Q: What does DFT-PBE give for Cl substituting for Se (next to 2 Hg and 2 Zn) in MgZn2HgSe4 in Pmm2 (1 in 16)?
A: The substitution energy E<sub>sub</sub> is 0.30 eV.

Q: What does MACE-MPA-0 (machine-learned potential) give for a P-for-C substitution (P<sub>C</sub>) (next to 1 Hf and 3 Si) in HfSiC<sub>2</sub> in P3m1 (1 out of 18) (remark: doubtful: it relaxed to a cell whose proportions differ from the given one's by over 8%)?
A: The substitution energy E<sub>sub</sub> is -1.09 eV.

Q: What does DFT-PBE give for an As-for-Te substitution (As<sub>Te</sub>) in moncheite (PtTe<sub>2</sub>) (1 out of 18)?
A: The substitution energy E<sub>sub</sub> is 0.26 eV.

Q: What does DFT-PBEsol give for Y substituting for Hf in HfZrO4 in P-4m2 (1 in 4) (remark: doubtful)?
A: The substitution energy E<sub>sub</sub> is 2.38 eV.

Task: estimate the SevenNet-l3i5+D3(BJ) (machine-learned potential) result for Sb substituting for Ge in SiGe2N4 in I-42d (1 in 8).
Answer: substitution energy E<sub>sub</sub> 2.52 eV

Task: estimate the DFT-PBEsol result for a Sb-for-Si substitution (Sb<sub>Si</sub>) in ordered Si<sub>0.5</sub>Ge<sub>0.5</sub> in P3m1 (1 out of 18) (remark: doubtful).
Answer: substitution energy E<sub>sub</sub> 0.76 eV

Task: estimate the DFT-PBE result for an Y-for-Ba substitution (Y<sub>Ba</sub>) in ordered Ba<sub>0.5</sub>Ca<sub>0.5</sub>Si<sub>2</sub> in P2/m (1 out of 4).
Answer: substitution energy E<sub>sub</sub> 0.09 eV

Q: What does DFT-PBEsol give for P substituting for Sb in Al3InSb4 in P-43m (1 in 16) (remark: doubtful)?
A: The substitution energy E<sub>sub</sub> is -0.46 eV.